crystal	space group	system	method	remark	result	experiment
Ni₂CuAl₂	R3m, #160	neutral V_Cu center, 35-atom supercell	r2SCAN meta-GGA	-	mean outward shift of the defect site's first shell of neighbours -0.005 Å; largest shift of a host atom 0.026 Å	-
(1 1 0) rock-salt LiI surface	-	4.2 Å thick film	r2SCAN meta-GGA	-	calculated band gap 4.59 eV	bulk LiI (Fm-3m): band gap 6.0 eV
Ti₄SiC₂	Cmcm, #63	-	PET-OMAD-S (machine-learned potential)	-	bulk modulus 175 GPa	-
(1 0 0) TiVAs surface	P4/nmm, #129	8.9 Å thick film	PET-MAD-S 1.6 (machine-learned potential)	-	surface energy 2.22 J/m²	-
CaMg₆Y₂	P3̄1m, #162	neutral Mgᵢ center, relative to the pure elements, supercell of 54 atoms	r2SCAN+rVV10	doubtful: it includes the strain energy of another functional's geometry	formation energy 0.33 eV	-
(1 0 0) PdZn₃ surface	I4/mmm, #139	3.7 Å thick film	DFT (PBEsol)	-	work function 4.18 eV	-
La8SnSb3Te4	R-3m	-	HSE12s	-	density of states within about 0.4 eV of the Fermi level 0.326 states/eV per atom	-
Hf4GeC2Bi	P-6m2	(11-20) surface, 6.7 Å film	r2SCAN meta-GGA	-	mean distance to the nearest neighbour 2.323 Å; distance between the film's outermost nuclei 6.001 Å; shortest distance between two atoms 2.128 Å	-
Ge₂Si	C222₁, #20	neutral Ge_Si center, Ge-rich limit, 24-atom supercell	DFT (PBEsol)	-	formation energy 0.32 eV	-
Zr2Ag2InSn3	Fmmm	-	DFT-LDA	-	density of states within about 0.4 eV of the Fermi level 0.474 states/eV per atom	-
(1 0 0) Ag₂TeI₄ surface	I4/m, #87	16.0 Å thick film	WC	doubtful: it includes the strain energy of another functional's geometry	surface energy 0.27 J/m²	-
sellaite (MgF₂)	-	Ca_Mg center, 1 of 8 replaced	HSE06 hybrid DFT	-	calculated widest gap near the Fermi level 9.211 eV; calculated gap between filled and empty levels 9.211 eV	undoped MgF2 (P42/mnm): band gap 12.2 eV
(1 1 0) wolframite-type MgMoO₄ surface	P2/c, #13	3.6 Å thick film	TASK	-	electron affinity 2.52 eV	-
(1 1 0) Ag₂Cu₇ surface	I4/mmm, #139	7.7 Å thick film	DFT (PBEsol)	-	work function 4.64 eV	-
TiNb2Ga4	I4/mmm	(101) surface, 12.6 Å film	optB88-vdW	-	density of states within about 0.2 eV of the Fermi level 0.561 states/eV per atom	-
(1 1 0) Zr₂AuAg surface	P4/mmm, #123	6.5 Å thick film	HSE06 hybrid DFT	-	calculated band gap 0.00 eV	-
Ba2SrCr2O8	R3m	F substituting for O (site 1 of 4), 1 in 16	r2SCAN+rVV10	-	density of states within about 0.4 eV of the Fermi level 0.314 states/eV per atom; spin polarisation near the Fermi level 100 %; net spin moment of the cell 5 μB; largest spin moment on one atom 1.514 μB	-
Co₃PdNi	Cmcm, #63	-	EAM (force field)	-	volume 12.0 Å³ per atom	-
(0 1 0) Y₃GaSe₂ surface	Immm, #71	11.5 Å thick film	DFT (PBEsol)	-	work function 3.52 eV	-
(112̄0) Ta₂NbWC₂ surface	P3m1, #156	4.6 Å thick film	DFT (PBEsol)	-	surface energy 3.62 J/m²	-
SrRh4Si3	P4/mmm	-	r2SCAN+D3(BJ)+SOC	-	density of states within about 0.4 eV of the Fermi level 0.353 states/eV per atom	-
PtTeSe4	C2/m	sheet, 1 layer	rVV10	-	ionization energy 5.32 eV	-
BaSe₂O₅	C2/c, #15	neutral Cuᵢ center, relative to the pure elements, supercell of 32 atoms	HSE06+D3(BJ)	doubtful: it includes the strain energy of another functional's geometry	formation energy 1.47 eV	-
Sc₄IrCu₂Al	R3̄m, #166	-	PET-MAD-S 1.6 (machine-learned potential)	-	elastic constant C44 41.89 GPa; Poisson's ratio (Hill average) 0.289; longitudinal speed of sound in a polycrystal 4.890 km/s; transverse speed of sound in a polycrystal 2.663 km/s; elastic Debye temperature 340.2 K	-
D019 WIr₃	-	-	r2SCAN meta-GGA	-	density of states within about 0.4 eV of the Fermi level 0.550 states/eV per atom; shear modulus (Hill average) 212.2 GPa; Young's modulus (Hill average) 537.0 GPa; elastic constant C11 678.2 GPa; elastic constant C12 218.6 GPa; elastic constant C13 228.5 GPa	-
Pd₃NiCu₂	P4/mmm, #123	neutral Nᵢ center, 24-atom supercell	DFT-LDA	-	density of states within about 0.4 eV of the Fermi level 0.861 states/eV per atom; spin polarisation near the Fermi level -22.11 %; net spin moment of the cell 2.072 μB; largest spin moment on one atom 0.704 μB	-
(1 1 1) La₆NiSn₂ surface	Fm3̄m, #225	5.9 Å thick film	HSE06 hybrid DFT	-	density of states within about 0.2 eV of the Fermi level 1.085 states/eV per atom	-
Mg₂AsN₃	Cmc2₁, #36	S_N center (next to 1 As), 1 of 24 replaced	r2SCAN+rVV10	-	net spin moment of the cell 1 μB; largest spin moment on one atom 0.210 μB	-
Sc2Pd2Pb	P4/mbm	neutral Pb vacancy, 30-atom cell	r2SCAN meta-GGA	-	mean outward shift of the defect site's first shell of neighbours -0.005 Å; largest shift of a host atom 0.034 Å	-
V₄Cr₃Ru	Pmmm, #47	neutral Vac_V center (next to 4 Cr and 4 Ru), relative to the pure elements, supercell of 32 atoms	DFT (PBEsol)	-	formation energy 3.62 eV	-
HfCo₂Al₅	I4/mmm, #139	-	PET-OMat-S (machine-learned potential)	-	volume 14.4 Å³ per atom	-
Sn₂HfF₈	C2/m, #12	2D sheet, 1-layer	HISS	-	electron affinity 1.30 eV	-